- CH2CHO adsorbed on Mo(321): r2SCAN+rVV10//rev-vdW-DF2 (remark: the same calculation in rev-vdW-DF2 missed its lab check) formation energy (against CH4(g), H2O(g) and H2(g)) 0.43 eV
- GeP3 (R-3m), r2SCAN structure: LAK ballistic conductance per area (across the (0001) plane) 0.400 ×10¹⁵ S/m², ballistic conductance per area (across the (10-10) plane) 0.280 ×10¹⁵ S/m², ballistic conductance per area (across the (11-20) plane) 0.290 ×10¹⁵ S/m², ballistic conductance per area (across the (10-11) plane) 0.321 ×10¹⁵ S/m²
- ZnO (zinc oxide), interstitial hydrogen atom, charge +1, no free-carrier scattering, 1e20 defects/cm³, averaged over directions: PBEsol (partly with r2SCAN force constants) + T-matrix and Boltzmann transport (remark: the same calculation in r2SCAN missed its lab check on dopants that give free carriers; the defect's scattering is probably a little low; rough, as an atom is too loosely held to be harmonic) reduction of the lattice thermal conductivity at 300 K 40 %, added thermal resistivity at 300 K 15 m K/kW
- low-density amorphous InGaZnO₄ (5.24 g/cm³), O atom (bonded to 3 Ga at 1.82 to 1.90 Å), defect-free, quenched sample 6: r2SCAN with semicore states (remark: such values missed their lab check; a learned potential made the glass) quadrupole coupling C_Q of ¹⁷O 5.44 MHz
- otherwise H-covered Si0.75Ge0.25(001)-2×1, strained to the lattice of Si (−1.0%), reaction Cl* + H* → HCl(g) (recombinative desorption) at the two atoms of one dimer (Si-Cl and Ge-H), 2.36 nm² cell: r2SCAN+rVV10 (remark: not checked against measurements; one random arrangement of the alloy) reaction energy (to the separated products) 2.66 eV
- Ga_Zr in ZrSi₂(021) (Si-terminated, site depth 1.1 Å), axes c < a < b, Ga relaxes off the site: rev-vdW-DF2 (remark: this method missed its lab check on pure metals) substitution energy (Ga taken from gaseous GaH3 minus 3/2 H2, Zr returned to solid Zr) 1.25 eV
- amorphous In-Ga oxide (In:Ga = 3:1), O atom (neighbours In at 2.09 Å (which has 4 O), In at 2.10 Å (5 O), In at 2.27 Å (6 O), In at 2.52 Å (6 O); 2.82 Å from the defect) at an O vacancy (charge +1; the missing O was bonded to 4 In; nearest metals In at 2.0 Å, In at 2.3 Å, In at 2.6 Å, In at 3.4 Å and In at 3.9 Å): HSE06 on r2SCAN geometries (remark: a learned potential made the glass; it may ionize in a larger cell; this form is never the stable one in HSE06) net s spin on the atom (in its PAW sphere) 0.006 electrons, net p spin on the atom (in its PAW sphere) 0.040 electrons
- *SiCl₂OCH₃ → *SiClOCH₃ + *Cl on NbSi₂(101̄2) (Si-terminated): RPBE//rev-vdW-DF2 (remark: the surface itself rearranges) activation barrier from the adsorbed reactant 0.75 eV
- B_i at the Σ3 (111)[11̄0] STGB in CsCl-type NiAl, 1.76 solute atoms per nm²: PBEsol + Landauer transport (remark: the same calculation in r2SCAN missed its lab check on pure metals' clean boundaries; may not be converged) specific resistance added to the clean boundary's 0.013 fΩ m², specific resistance 0.692 fΩ m², mean electron reflection probability 42.9 %, Landauer conductance per area 0.6196 ×10¹⁵ S/m²
- Al/Sc-terminated Al₃Sc(111) with one Al atom 4.9 Å below the surface replaced by Ge: rev-vdW-DF2 (remark: this method missed its lab check on pure metals) substitution energy (Ge taken from solid Ge, Al returned to solid Al) 0.00 eV
- 4H-SiC (P63mc), V on C's site, 4H polytype, quasi-cubic (k) C site, charge +3, V relaxed off the site, like an interstitial beside a vacancy, no free-carrier scattering, 1e20 defects/cm³, averaged over directions: r2SCAN + T-matrix and Boltzmann transport (remark: this method missed its lab check on dopants that give free carriers; the defect's scattering is probably a little low) lattice thermal conductivity at 300 K (free paths limited by boundaries to 20 nm) 20.4 W/(m K), lattice thermal conductivity at 300 K (free paths limited by boundaries to 100 nm) 37.1 W/(m K), lattice thermal conductivity at 300 K (free paths limited by boundaries to 1000 nm) 62.3 W/(m K)
- a-SiO₂ (4.1 OH/nm²), reaction O-H* + Ru(EtCp)2 → O-Ru(EtCp)* + EtCpH (Ru(EtCp)2 = bis(ethylcyclopentadienyl)ruthenium) at a full inhibitor layer of methanesulfonic acid (bound by MeSO3H + OH* → CH3SO3* + H2O; 3.4 per nm²), less one molecule per cell,, 1.45 nm² cell, gas at 10 Pa: transition-state theory on ωB97M-V//r2SCAN+rVV10 (remark: not checked against measurements; from a constrained structure, not a true saddle; one patch of a glass that a learned potential made; the slab has a lower form; with estimated vibrations) Arrhenius activation energy of the reaction from the adsorbed state (250 °C) 3.18 eV, log10 of the rate constant of the reaction from the adsorbed state in s⁻¹ (250 °C) -19.5, log10 of the reverse rate constant in s⁻¹ (250 °C) 3.5, log10 of the reaction probability per collision (250 °C) -29.5
- amorphous HfO2 with 6.7 OH per nm², reaction O-H* + Hf(NMe2)4 → O-Hf(NMe2)3* + HNMe2 (Hf(NMe2)4 = tetrakis(dimethylamido)hafnium) at a full inhibitor layer of chlorotrimethylsilane (bound by SiMe3Cl + H* → SiC3H9* + HCl; 2.5 per nm²), 1.19 nm² cell, gas at 10 Pa: transition-state theory on HSE06-D3(BJ)//r2SCAN+rVV10 (remark: not checked against measurements; a surface atom is drawn up, over an unknown barrier; from a constrained structure, not a true saddle; one patch of a glass that a learned potential made; the true top may be higher; with estimated vibrations) log10 of the net rate per site in s⁻¹, ignoring competing reactions (150 °C) -13.7, log10 of the net rate per site in s⁻¹, ignoring competing reactions (250 °C) -12.1, log10 of the net rate per site in s⁻¹, ignoring competing reactions (350 °C) -11.0
- helium–zinc neutral-atom pair in isolation, lowest electronic state found, head-on collision, by centre-of-mass energy: scalar-relativistic Hartree-Fock (remark: not checked against measurements) distance of closest approach (at 1000 eV) 0.2251 Å, distance of closest approach (at 3000 eV) 0.126 Å
- gaseous TiF2Cl⁻, triplet, anion of: chlorodifluorotitanium: ωB97X-D3(BJ) (remark: a ground state's spin is unsure) harmonic wavenumber (mode 1 of 6 in ascending order) 92 cm-1, harmonic wavenumber (mode 2 of 6 in ascending order) 112 cm-1, harmonic wavenumber (mode 3 of 6 in ascending order) 144 cm-1, harmonic wavenumber (mode 4 of 6 in ascending order) 329 cm-1, harmonic wavenumber (mode 5 of 6 in ascending order) 545 cm-1, harmonic wavenumber (mode 6 of 6 in ascending order) 599 cm-1
- the gas-phase dissociation SnHCl3⁻ → SnCl3 + H⁻: ωB97M-V//ωB97X-D3(BJ) (remark: not checked against measurements) dissociation energy at 0 K 4.03 eV
- hcp cobalt, substitutional zinc: RPBE (remark: this method missed its lab check) relaxation volume 2.3 Å³, slope of the formation energy with tensile biaxial strain in the (001) plane -35 meV/%, slope of the formation energy with tensile strain under uniaxial stress along [100] -10 meV/%
- gas-phase dissociation ZnH(OEt) → Zn(OEt) + H: PBE0-D3(BJ)//ωB97X-D3(BJ) (remark: not checked against measurements) bond dissociation energy at 0 K 3.30 eV
- rupture of the Si–N linkage of Si(OH)₃–NHSiH₃ (a molecular model of silicon nitride) on reaction with the F⁻ ion in water, 3 further explicit waters, etchant at 1 mol/L, associative path: LC-ωPBE-D3(BJ)/SMD//B3LYP-D4 (remark: this method missed its lab check; ωB97M-V's Si-N barriers are far below those from measured etch rates) Gibbs energy barrier at 25 °C (largest rise from the reactants or any minimum reached first) 68.7 kJ/mol, log10 of the Eyring rate per bond in s⁻¹ (25 °C, 1 mol/L of etchant) 0.8
- Ru(0001) surface with a 1/4 ML p(2×2) oxygen adlayer in hcp hollow sites, Ga atom (in CH3Ga; bonded to C, and to 3 Ru of the surface) of reacted GaMe3 (split into CH3Ga (on Ru) and 2 × CH3 (on Ru)), coverage 0.99 per nm²: r2SCAN ΔSCF on r2SCAN+rVV10 geometries (remark: not checked against measurements; other products may be lower) core-level Ga 2p3/2 binding-energy shift (relative to Ga bonded to 3 C in gaseous GaMe3, after adding the adsorbate-free surface's work function) -1.73 eV, initial-state part of the Ga 2p3/2 shift (relative to Ga bonded to 3 C in gaseous GaMe3, after adding the adsorbate-free surface's work function) 1.66 eV, final-state (screening) part of the Ga 2p3/2 shift (relative to Ga bonded to 3 C in gaseous GaMe3, after adding the adsorbate-free surface's work function) -3.39 eV
- atomic Co surface species on the Si-terminated (111) face of CoSi₂: r2SCAN+rVV10//rev-vdW-DF2 (remark: the same calculation in rev-vdW-DF2 missed its lab check) formation energy (against Co(s)) -0.29 eV
- the reaction Ir(acac)(CO)2* → Ir(CH3C(O)CHC(CH2)O)(CO)2* + H* on Al/Ir-terminated IrAl(110), acac: acetylacetonate: harmonic transition-state theory on rev-vdW-DF2 (remark: this method missed its lab check on barriers) log10 of the forward rate constant in s⁻¹ (200 °C) 5.4, log10 of the forward rate constant in s⁻¹ (300 °C) 6.5, log10 of the forward rate constant in s⁻¹ (400 °C) 7.2, log10 of the backward rate constant in s⁻¹ (300 °C, per site at unit coverages) 1.4, log10 of the reaction probability per collision from the gas (300 °C) 0.0
- excess Ir atom in non-crystalline Al₂O₃, charge +2, Fermi level at mid-gap, mean over cells' lowest sites: r2SCAN+rVV10 on r2SCAN geometries (remark: not checked against measurements; a learned potential made the glass; the glass settled further in some cells) solution energy (against bulk Ir) 4.72 eV, solution energy (against a free Ir atom) -2.86 eV
- gaseous Mo(MeCp)⁺, triplet, cation of: (methylcyclopentadienyl)molybdenum: ωB97X-D3(BJ) Hirshfeld charge on the Mo atom 0.76 e, Hirshfeld charge on the methylcyclopentadienyl ligand 0.24 e, Hirshfeld spin population on the Mo atom 1.85, Hirshfeld spin population on the methylcyclopentadienyl ligand 0.15
- interstitial hydrogen near the interface between amorphous HfO₂ and monolayer MoS₂, 4.3 Å into the amorphous HfO2 from interface 1, bonded to 1 Hf + 1 O at charge +1, bonded to 2 Hf at charge -1: r2SCAN+rVV10 (remark: one site in one model; one charge is only metastable; the same calculation in HSE06 missed its lab check) transition level above valence band of monolayer MoS2 (+1/0) 4.16 eV
- the gas-phase reaction AlH2(N(CH3)2) → AlH2(CH3NCH2) + H: a collision-limit estimate on CCSD(T)//PBE0-D3(BJ) with Lindemann falloff (remark: not checked against measurements) log10 of an upper bound on the rate constant in s⁻¹ (300 °C, in 100 Pa of N2) -17.3
- P42/nmc-phase HfO₂ whose cation sites are 3.12% Al and whose anion sites are 1.56% F, stress-free, one quasi-random Hf31AlO63F cell: DFT-HSE06 (remark: not checked against measurements; the tetragonal cell is distorted, and is tetragonal only on average) theoretical band gap (counting any defect levels) 6.2 eV
- Mo₃Si (trimolybdenum silicide) (Pm3̄n), random vacancies on the Si sublattice, 6.2 per 100 lattice sites, or 25% of the Si sites, atoms at rest, averaged over directions: PBEsol + Kubo-Greenwood (remark: not checked against measurements; the extrapolation to zero broadening is over 20% unsure) residual resistivity 45.0 μΩ cm, residual resistivity per defect concentration 7.2 μΩ cm per % of sites
- beta-silicon nitride, substitutional arsenic impurity at the nitrogen site, on the N site with 3 Si neighbours at a mean 1.74 Å, net spin 1 μB at charge -1 and 0 μB at charge -2, in a metastable form at charge -2: DD-r2SCAN (remark: one charge is never the lowest (negative U)) transition level above valence band (-1/-2) 5.83 eV, transition level below conduction band (-1/-2) 1.12 eV
- amorphous multicomponent oxide with In, Ga and Zn cations in a mole ratio of 5:1:6, O atom (bonded to 1 In and 3 Zn at 1.93 to 2.11 Å), defect-free, quenched sample 3: DFT-r2SCAN (remark: such values missed their lab check; a learned potential made the glass) quadrupole coupling C_Q of ¹⁷O 0.94 MHz, field-gradient asymmetry η 0.85
- Cs₇O (P6̄m2), r2SCAN structure: r2SCAN + SOC ballistic conductance per area (across the (0001) plane) 0.0983 ×10¹⁵ S/m², ballistic conductance per area (across the (10-10) plane) 0.104 ×10¹⁵ S/m², ballistic conductance per area (across the (11-20) plane) 0.107 ×10¹⁵ S/m², ballistic conductance per area (across the (10-11) plane) 0.110 ×10¹⁵ S/m²
- Ta (Im-3m), F migration by the interstitial mechanism, at the highest saddle for diffusion in three dimensions, F next to 4 Ta: DFT-r2SCAN Bader charge of F -0.87 e, Bader volume of F 8.2 Å³